Simulation summary

ωB97M(2)//PBE0-D3(BJ) run on the gas-phase reaction TeH(NHMe) → Te + MeNH2 (remark: not checked against measurements; spin-orbit coupling is treated only roughly) finished: reaction enthalpy change, ΔH_rxn (298 K) = 55.0 kJ mol⁻¹
r²SCAN + T-matrix and Boltzmann transport run on 3C-silicon carbide, W_C center, charge +4, W relaxed off the site, like an interstitial beside a vacancy, no free-carrier scattering, 1e20 defects/cm³ (remark: this method missed its lab check on dopants that give free carriers; the defect's scattering is probably a little low; may not be converged in the phonon mesh) finished: κ_L (300 K, defect IFC perturbation only) = 163 W/m·K
rev-vdW-DF2 run on cyclo-C(CHCH)CCCHCH adsorbed on Ru(10-15) (remark: this method missed its lab check) finished: energy of formation from CH4(g) and H2(g) = 6.16 eV
PBE0-D3(BJ)//ωB97X-D3(BJ) run on the gas-phase dissociative electron attachment e⁻ + GaMe2(OCH2CF3) → GaMe(OCH2CF3)⁻ + CH3 (remark: not checked against measurements) finished: thermochemical onset at 0 K = 1.37 eV
DFT-r2SCAN run on Σ11 (441)/(-2-25)[1-10] asymmetric tilt grain boundary in rock-salt TiN finished: distance from the centre of the largest interstitial void to the nearest atomic nucleus = 2.08 Å
rev-vdW-DF2 run on dissociation step *CCHC → *CHC + *C on the (111) facet of Ir (remark: this method missed its lab check) finished: activation barrier relative to the adsorbed reactant = 1.20 eV
B2GP-PLYP-D3(BJ)//ωB97X-D3(BJ) run on process PbO2(g) + e⁻ → PbO(g) + O⁺(g) + 2e⁻ (remark: not checked against measurements) finished: thermochemical onset at 0 K = 15.19 eV
r²SCAN+rVV10 run on aminated (001) monoclinic HfO2 covered by 3.8 bridging NH2 and 3.8 bridging OH per square nanometre, etch step HCl(g) → Cl (on 1 Hf) + H (on 1 O) (HCl splitting its H-Cl bond, starting over Hf and O), 1.06 nm² cell (remark: not checked against measurements; no saddle was found; the surface is metastable, as it has a lower form) finished: activation energy from the initial state = 0.00 eV
harmonic transition-state theory on r²SCAN+rVV10//rev-vdW-DF2 run on the reaction Ru(tmm)* → Ru(CH2C(CH)CH2)* + H* on Al-terminated RuAl(100), tmm: trimethylenemethane (remark: the same calculation in rev-vdW-DF2 missed its lab check on barriers; the barrier may be too low, as DFT didn't follow the whole path) finished: log10 k_f(200 °C) in s⁻¹ = -5.2, log10 k_f(300 °C) in s⁻¹ = -2.1, log10 k_f(400 °C) in s⁻¹ = 0.1, log10(k_rev/s⁻¹) at 300 °C, per site at unit coverages = 6.9
r²SCAN+rVV10 run on P_S in a puckered SnS single layer without substrate (remark: a lower bound, as the guest's own compounds aren't counted; not checked against measurements) finished: neutral formation energy, Sn-rich, with P from black P = 1.18 eV, neutral formation energy, S-rich, with P from black P = 1.95 eV
r²SCAN on HSE06 geometries run on MgO (magnesia), H_i center, charge 0, spin 1/2, about Td symmetry, nucleus: Mg with 6 O at 2.06 to 2.11 Å, 3.51 Å from the atom with the most spin, mean of 12 alike (remark: this charge is never the stable one) finished: magnesium-25 quadrupole coupling constant eQV_zz/h = -2.41 MHz, atomic spin population (Voronoi partitioning) = 0.002 electrons
ωB97M-V//ωB97X-D3(BJ) run on gas-phase dissociative ionization e⁻ + WCp(CO)(NO) → WCp(NO) + CO⁺ + 2 e⁻ (remark: not checked against measurements; the double hybrid and the other functionals disagree; a ground state's spin is unsure; spin-contaminated) finished: thermochemical onset at 0 K = 16.47 eV
optB88-vdW//r²SCAN+rVV10 run on AlN(0001), with NH2 on three in four of the top Al atoms and NH3 on the rest, reaction N-H* + MoO2Br2 → N-MoO2Br* + HBr, 1.00 nm² cell (remark: r2SCAN+rVV10 missed its lab check on barriers; includes a surface proton's move; the polar slab has an unscreened field) finished: transition-state energy relative to the adsorbed state = 0.54 eV
r²SCAN+rVV10 run on Si(100)-(2×1):Cl with one Cl on each dimer atom, etch step (*Si)2GeCl2 → the surface without it + GeCl2(g) (GeCl2 leaving; once the site has reacted with 1 Cl2; Ge in place of the reacting Si atom), 1.18 nm² cell (remark: not checked against measurements; includes the strain of a crowded layer) finished: energy change of the surface reaction up to the adsorbed products, without desorption = 0.40 eV
LAK on r²SCAN geometries run on InGaZnO4 quenched into the amorphous state at 270 K ps⁻¹, O atom (bonded to 3 In and 1 Zn; 3.74 Å from the defect) at interstitial H (charge -1; as a hydroxyl; nearest metals In at 2.7 Å, In at 2.8 Å, Ga at 3.2 Å, In at 3.5 Å and Zn at 3.5 Å) (remark: such values missed their lab check; a learned potential made the glass; it may ionize in a larger cell; metals trap two of the electrons, and in HSE06 such forms are almost never as stable as charge +1) finished: ¹⁷O QCC (C_Q) = 2.96 MHz
r²SCAN+rVV10//rev-vdW-DF2 run on reaction MoOF4(g) + 2/9 (CH3)3CNH2(g) → Mo(s) + 7/9 CF2O(g) + 1/9 CO2(g) + 1/9 N2(g) + 22/9 HF(g) (remark: this method missed its lab check, putting depositions too far uphill) finished: reaction energy (electronic) = 3.41 eV, Gibbs reaction energy at 200 °C, all gases at 1 bar each = 1.87 eV, Gibbs reaction energy at 300 °C, all gases at 1 bar each = 1.57 eV, Gibbs reaction energy at 400 °C, all gases at 1 bar each = 1.27 eV
r²SCAN with a full core hole run on In-Ga-Zn oxide (amorphous, 2:1:2 metal atomic ratio), O atom (neighbours Ga at 1.90 Å (which has 4 O), Zn at 1.97 Å (4 O), Zn at 2.00 Å (4 O), Zn at 2.13 Å (5 O)), defect-free, quenched sample 3, 1 eV broadening, energy scale calibrated to ZnO's measured peak (remark: such values missed their lab check; a learned potential made the glass) finished: O K-edge XANES onset energy at σ = 0.25 Mb = 532.58 eV, centre of gravity of the oxygen K-edge X-ray absorption spectrum over 528–548 eV = 538.55 eV, position of the 1st of 2 absorption peaks at the O K edge = 534.8 eV, hν at the 2nd of 2 O K-edge absorption maxima = 537.9 eV
r²SCAN+rVV10 run on MoO2Cl2 on the bare (10-10) surface of wurtzite ZnO, coverage 0.75 per nm², reacted: split into MoO2Cl (on O and Zn) and Cl (on Zn), 1 Mo-Cl bond opened (remark: not checked against measurements; other products may be lower) finished: adsorption energy of the reacted state relative to the gas-phase molecule (negative if exothermic) = -3.28 eV
HSE06-D3(BJ)//r²SCAN+rVV10 run on otherwise clean Si0.25Ge0.75(001)-(2×1) strained to the Si lattice constant (−3.0%), reaction H* + H* → H2(g) (recombinative desorption) at neighbouring atoms of two dimers in one row (Si-H and Si-H), 2.36 nm² cell (remark: r2SCAN+rVV10 missed its lab check on barriers; a state with two lone dangling bonds may have a lower, spin-polarized form; one random arrangement of the alloy) finished: activation energy E_a = 1.92 eV, reverse barrier height with respect to the products in their adsorbed state = 0.35 eV
DFT (LDA) run on polar o-HfO2 with 12.5% of the cations replaced by Gd and 3.12% of the O sites left vacant as compensation, (111) film at -2% biaxial strain, one quasi-random Hf28Gd4O62 cell, single domain, axis 1 the long one and 3 along the polarization as counted from fluorite (remark: not checked against measurements) finished: elastic stiffness constant C44 = 80 GPa, elastic stiffness constant C55 = 82 GPa, elastic stiffness constant C66 = 111 GPa
HSE06 + Boltzmann transport with a constant relaxation time run on LuOs2 (P63/mmc), r2SCAN structure (remark: the same calculation in r2SCAN missed its lab check on Hall coefficients for a constant mean free path; a component's sign depends on the scattering that is assumed; so anisotropic that a polycrystal's value can lie far from the mean) finished: low-field ordinary Hall constant at 295 K for a field applied along the a direction (positive if hole-like) = 1.17 ×10⁻¹⁰ m³/C, ordinary part of the weak-field Hall coefficient at 295 K for H//c (R_H < 0 if electron-like) = -0.683 ×10⁻¹⁰ m³/C, direction-averaged ordinary low-field Hall coefficient R_H at 295 K (negative for electrons) = 0.551 ×10⁻¹⁰ m³/C
scalar-relativistic r²SCAN run on an isolated pair of neutral Zr and Ag atoms, lowest electronic state found, the interaction energy over the bare nuclei's repulsion (remark: not checked against measurements; r2SCAN's free Zr atom has a configuration that isn't the lowest in CCSD(T)) finished: screening function of the repulsive pair potential at 1.8 Å = 0.000359, screening function of the repulsive pair potential at 2 Å = 0.000101, screening function of the repulsive pair potential at 2.2 Å = -4.24e-05, screening function of the repulsive pair potential at 2.4 Å = -0.000120
LAK with a full core hole on r²SCAN geometries run on amorphous In-Ga-Zn oxide (In:Ga:Zn = 5:1:3), O atom (neighbours Ga at 1.84 Å (which has 4 O), Ga at 1.91 Å (3 O), In at 2.16 Å (6 O); 3.09 Å from the defect) at an O vacancy (charge 0; the missing O was bonded to 2 In, 1 Ga and 1 Zn; nearest metals Ga at 1.7 Å, Zn at 1.7 Å, In at 2.5 Å, In at 3.0 Å and Ga at 3.5 Å), 1 eV broadening, energy scale calibrated to ZnO's measured peak (remark: not checked against measurements; a learned potential made the glass) finished: O K-edge absorption intensity at the top of peak 1 of 3 (as a cross section) = 0.95 Mb, oxygen K-edge photoabsorption cross section at peak 2 of 3 = 0.89 Mb, oxygen K-edge X-ray absorption cross section at peak 3 of 3 = 0.34 Mb
r²SCAN+rVV10//rev-vdW-DF2 run on dissociation of Ti(cyclo[CCHCHCHCHCH])* into Ti* and cyclo[CCHCHCHCHCH]* on the Al-terminated Al3Ti(110) surface (remark: the same calculation in rev-vdW-DF2 missed its lab check; may include the slab's own magnetism; the saddle has no imaginary mode on a rigid slab; the program warned about an electronic state) finished: activation barrier relative to the adsorbed reactant = 1.91 eV